Calculated properties

We ran DFT (r2SCAN) on CsRb3Au4 in Im-3m and found that its electron effective mass m* is 0.26 m_0.
We ran hybrid DFT (HSE06) on Se at the As position in chalcopyrite BeSiAs2 (1 in 16) (remark: doubtful: differences from other cells or methods may come from unequal k-meshes, smearings or other settings) and found that its computed widest band gap in the vicinity of the Fermi level is 1.348 eV, its net μ_spin per cell is 0.486 μ_B and its largest atomic spin magnetic moment is 0.015 μ_B.
When a (11-20)-oriented In2GaSbAs2 surface in No. 156 (8.8 Å film) is calculated with DFT-LDA, the EA is 4.31 eV.
When a (11-20)-oriented Cd2SeTe surface in No. 160 (6.8 Å film) is calculated with MACE-MPA-0+D3(BJ) (machine-learned potential), the γ_surf is 0.38 J/m2.